Calculated properties

DFT-HSE06 run on tetragonal rutile SnO₂, substitutional Mn on the Sn site, neutral defect with 3 unpaired electrons finished: on-site IFC of Mn (softest axis) = 20.0 eV/Å², Mn self-force constant in the principal direction of intermediate stiffness = 22.1 eV/Å², on-site force constant of Mn along the stiffest direction = 29.1 eV/Å²
RPBE//r²SCAN+rVV10 run on (101) face of α-cristobalite (SiO₂) bearing 4.9 single silanols (≡Si–OH) per square nanometre, reaction O-SiH(NMe2)2* + Me2NNH2 → O-SiH(NMe2)(NHNMe2)* + HNMe2 (co-reactant's ligand exchange; following O-H* + SiH(NMe2)3 → O-SiH(NMe2)2* + HNMe2; the grafted Si is bonded to one O of the surface), periodic cell with a 1.63 nm² cross section (remark: r2SCAN+rVV10 missed its lab check on barriers; a higher saddle may lie on the way) finished: activation barrier, largest rise from a minimum to a saddle = 1.43 eV, transition-state energy relative to the separated reactants = 1.10 eV, reverse energy barrier, maximum climb from a local minimum to a saddle point = 1.04 eV
DFT-HSE06 run on F on O's site in amorphous InGaZnO4 of low density (5.24 g/cm³) (remark: a learned potential made the glass; not checked against measurements) finished: standard deviation over sites of the Fermi level, counted upwards from the conduction band minimum, at which the ion takes two electrons and parts into a neutral O vacancy and a distant ion (charge +1) = 0.19 eV
DD-PBE0 on HSE06 geometries run on Si, defect pair of an In substitutional and an Au substitutional, charge 0, spin 1, about C3v symmetry, nucleus: In with 3 Si at 2.54 Å and 1 Au at 2.75 Å, part of the defect, 2.75 Å from the atom with the most spin (remark: the ground state is unsure; the isotropic part lacks core polarization) finished: ¹¹⁵In isotropic hyperfine constant = -50.6 MHz, ¹¹⁵In dipolar hyperfine coupling T (A∥ = A_iso + 2T) = -4.50 MHz
PBEsol on HSE06 geometries run on diamond (C), Mo substitutional, charge -1, spin 1/2, about D2d symmetry, nucleus: Mo with 12 C at 1.86 to 2.59 Å, part of the defect and with the most spin finished: site spin magnetisation (Voronoi-cell integration) = 0.672 electrons
HSE06 on r²SCAN geometries run on amorphous In-Ga oxide (In:Ga = 1:5), Ga atom (bonded to 4 O; to 5 O without the defect; 2.77 Å from the defect) at interstitial H (charge -1; as H on metal; nearest metals In at 1.8 Å, In at 2.0 Å, Ga at 2.8 Å, Ga at 2.8 Å and In at 3.2 Å) (remark: such values missed their lab check; a learned potential made the glass; usually not the lowest form at this charge; includes a lasting rearrangement of the glass) finished: quadrupole interaction constant C_Q of the ⁷¹Ga nucleus = -21.5 MHz
transition-state theory on RPBE with r²SCAN+rVV10's prefactor run on stepped W(110) surface with a single Hf adatom at a close-packed step (remark: the same calculation in r2SCAN+rVV10 missed its lab check on barriers) finished: rate constant k(25 °C) per path for descent of the step by hopping = 5.9e-16 s⁻¹, rate constant k(100 °C) per path for descent of the step by hopping = 2e-10 s⁻¹, rate constant k(250 °C) per path for descent of the step by hopping = 0.00042 s⁻¹, rate constant k(400 °C) per path for descent of the step by hopping = 1.3 s⁻¹
RPBE//rev-vdW-DF2 run on TaI₅* dissociation into TaI₄* and I* on Si-terminated TaSi₂(101̄2) with 13.8 preadsorbed H atoms per nm², simulation cell of 1.53 nm² in the surface plane (remark: the surface itself rearranges; the layer rearranges into a higher form than its reference, and a lower one may exist) finished: Ea,app (from the gas-phase reactant) = 1.66 eV
PBEsol ΔSCF on r²SCAN+rVV10 geometries run on hydroxylated monoclinic HfO₂(1̄11) surface (2.3 terminal OH/nm², 2.3 bridging OH/nm²), Ti atom (bonded to 4 O, and to 2 O of the surface) of intact adsorbed Ti(OiPr)4, areal coverage of 0.57 per square nanometer (remark: not checked against measurements; less sure for a transition metal in a compound) finished: core-level Ti 2p3/2 binding-energy shift (relative to Ti bonded to 4 O in gaseous Ti(OiPr)4) = 0.21 eV
DFT-r2SCAN run on MgZnO₂, Pmc2₁ phase, with 12.5% of Zn replaced by Nb (2.6 × 10^21 cm^-3), ordered alloy, periodic neutral dopants, undoped r2SCAN lattice parameters, site sym. m, w/o SOC (remark: not checked against measurements; the host is distorted throughout the cell; another form is close in energy, and other methods may prefer it) finished: dopant-induced VB edge shift (host-core reference) = -0.204 eV, unfolded spectral weight of the valence band maximum = 64 %, atom-projected weight of Nb at the valence band edge EV = 0.3 %, valence-band-edge spin splitting ΔEv (minority − majority) = 0.006 eV
r²SCAN molecular dynamics run on Sb2Te3, recoiling Sb atom, tetradymite structure, bonded to 6 Te, 140-atom cell at 0 K, at r2SCAN+rVV10's lattice, kicked about 3° off [000-1], 49° from pointing at a bonded neighbour, on a line that passes 2.3 Å from the Sb atom 4.0 Å ahead, one trajectory after a recoil of 5.76 eV finished: kinetic energy of the primary knock-on atom at 76.64 fs = 0.97 eV, kinetic energy of the primary knock-on atom at 114.14 fs = 0.23 eV, kinetic energy of the primary knock-on atom at 174.14 fs = 0.07 eV, kinetic energy of the primary knock-on atom at 256.64 fs = 0.03 eV, kinetic energy of the primary knock-on atom at 384.14 fs = 0.01 eV, kinetic energy of the primary knock-on atom at 579.14 fs = 0.07 eV
LAK on r²SCAN geometries run on amorphous In-Ga-O with In:Ga = 1:2, H atom (neighbours In at 1.79 Å (which has 4 O), In at 2.27 Å (5 O); nearest O at 2.29 and 2.72 Å) at an O vacancy holding one H (charge 0; as H on metal; the missing O was bonded to 4 In; nearest metals In at 2.0 Å, In at 2.3 Å, In at 2.4 Å, Ga at 3.4 Å and Ga at 3.6 Å) (remark: not checked against measurements; a learned potential made the glass; it may ionize in a larger cell; this form is never the stable one in HSE06) finished: ¹H isotropic hyperfine coupling constant = 24.8 MHz, weakest principal hyperfine coupling to the hydrogen-1 nucleus = 24.2 MHz, ¹H hyperfine interaction along the principal axis of second-strongest coupling = 24.4 MHz, largest-magnitude principal value of the ¹H hyperfine tensor = 25.7 MHz